[r²SCAN] barium niobium tungsten oxide Ba4Nb2WO12 [R3m]: Kurtz–Perry effective second-harmonic generation coefficient d_KP = 1.40 pm/V, largest nonlinear optical coefficient d with fundamental and second harmonic polarised in the same direction = 3.18 pm/V, Miller's ratio = 0.030 pm/V
[HSE06 with spin–orbit coupling] IrS4Sb [C2/m], electron transport: thermopower S with 1e+18 carriers/cm³ at 300 K = -474 μV K⁻¹, thermopower S with 1e+19 carriers/cm³ at 300 K = -291 μV K⁻¹, thermopower S with 1e+20 carriers/cm³ at 300 K = -178 μV K⁻¹, thermopower S with 1e+21 carriers/cm³ at 300 K = -95 μV K⁻¹
[r²SCAN] AlB2-type B2Nb [P6/mmm]: Nb c-axis RMS displacement at 298 K = 0.056 angstrom, rms thermal displacement of Nb atoms normal to the c axis at 298 K = 0.048 angstrom, B c-axis RMS displacement at 298 K = 0.065 angstrom, rms thermal displacement of B atoms normal to the c axis at 298 K = 0.057 angstrom
[r2SCAN+rVV10 and r2SCAN] thallium mercury chloride TlHgCl3 [Pnma]: band center of the strongest IR absorption = 69 cm-1, I_IR of the strongest band = 189 km/mol, total IR intensity = 715 km/mol, ω_LO,max = 285 cm-1
[r²SCAN] BeP2 [C2/c]: dominant Raman mode frequency = 433 cm-1, integrated intensity of the strongest Raman line as a percentage of the total = 18, Raman efficiency (strongest line) = 2200 ×10⁻⁹ per cm per sr, total Raman scattering efficiency S = 12000 ×10⁻⁹ per cm per sr, mean ε_∞ = 9.05
[r²SCAN] α′-Ga2S3 [Cc]: Δa/a (%) per 1% ΔV/V = 0.44, percentage b-axis strain at 1% volumetric strain = 0.37, percent change in lattice parameter c per 1% change in volume = 0.20
[r²SCAN] Mg3TeO6 [R3], at 600 K: third-order anharmonic force in classically sampled thermal configurations as a percent of the harmonic force = 19, percentage contribution of four-phonon processes to the scattering of heat-carrying phonons = 7, percentage contribution of tunneling to thermal conductivity = 10
[r²SCAN] AlCNb2 MAX phase, at 600 kelvin: third-order anharmonic force in classically sampled thermal configurations as a percent of the harmonic force = 17, percentage contribution of four-phonon processes to the scattering of heat-carrying phonons = 21, percentage contribution of tunneling to thermal conductivity = 1
[r²SCAN] KNaGeO3 [Pna21]: K root mean square displacement (1D RMSD) at 0 K = 0.063 angstrom, Na root mean square displacement (1D RMSD) at 0 K = 0.063 angstrom, Ge root mean square displacement (1D RMSD) at 0 K = 0.038 angstrom, O root mean square displacement (1D RMSD) at 0 K = 0.064 angstrom
[r2SCAN with spin–orbit coupling] BaO9Si4 [P321], electron transport: thermopower S with 1e+18 carriers/cm³ at 600 K = -548 μV K⁻¹, thermopower S with 1e+19 carriers/cm³ at 600 K = -352 μV K⁻¹, thermopower S with 1e+20 carriers/cm³ at 600 K = -173 μV K⁻¹, thermopower S with 1e+21 carriers/cm³ at 600 K = -73 μV K⁻¹
[r²SCAN] scheelite-type BaMoO4, at 300 kelvin: phonon frequency at which cumulative κ_lat reaches 50% of the total = 50 cm-1, phonon frequency at which cumulative κ_lat reaches 90% of the total = 147 cm-1
[r²SCAN] intermetallic CaAg4Zn2 [I4/mmm]: ρ_a(300 K) = 13 micro-ohm cm, resistivity ρ_c at T = 300 K = 11 micro-ohm cm